First-principles data

| compound | system | method | remark | result |
|---|---|---|---|---|
| ZnSnP2(110) covered by Si3Ge(112) [diamond structure (110)], fit 3 | - | r2SCAN+rVV10 with dielectric-dependent hybrid r2SCAN band edges | not checked against measurements | barrier height for holes going from Si3Ge to ZnSnP2 0.36 eV; barrier height for electrons going from ZnSnP2 to Si3Ge -0.62 eV |
| Pmn21 Cu2CdSiSe4(010) on Fm-3m CaF2(111) | - | r2SCAN+rVV10 with HSE06 band edges | - | barrier height for holes going from Cu2CdSiSe4 to CaF2 4.61 eV; barrier height for electrons going from CaF2 to Cu2CdSiSe4 -3.31 eV |
| junction between β-AlGa0.5In0.5O3 and β-Ga1.75Al0.25O3 grown on β-Ga1.75Al0.25O3(−201) | - | a dielectric-dependent hybrid+SOC | - | barrier height for electrons going from β-AlGa0.5In0.5O3 to β-Ga1.75Al0.25O3 -0.082 eV; theoretical band gap of β-AlGa0.5In0.5O3 5.113 eV; theoretical band gap of β-Ga1.75Al0.25O3 5.306 eV |
| Fm-3m AgCl(110) on Ia-3 Y2O3(110) | - | r2SCAN+rVV10 with HSE06 band edges | - | barrier height for holes going from AgCl to Y2O3 1.52 eV; barrier height for electrons going from Y2O3 to AgCl -1.80 eV |
| β-Ga2O3(010) covered by Er | - | DFT-r2SCAN | - | interfacial energy -6.05 J m-2 |
| CsPbF3(110)/ZnSe(110) interface | - | r2SCAN+rVV10 | - | work of separation (WoS) 0.45 J m-2; smallest cross-interface atomic separation 1.98 Å; interface dipole potential step ΔV -1.80 eV |
| junction between KTaO3 and Ag0.5Na0.5NbO3 grown on SrTiO3(001) | - | a dielectric-dependent hybrid+SOC | - | barrier height for holes going from KTaO3 to Ag0.5Na0.5NbO3 -0.921 eV; theoretical band gap of KTaO3 3.854 eV; theoretical band gap of Ag0.5Na0.5NbO3 2.487 eV |
| substitutional O on the C site at the Mo(110)/4H-SiC(0001) interface | 1.22×10¹⁴ atoms/cm² | DFT-r2SCAN | the reference site may not be converged; an idealized interface; this method failed its lab check on Si and Ge | segregation energy from bulk 4H-SiC -3.65 eV |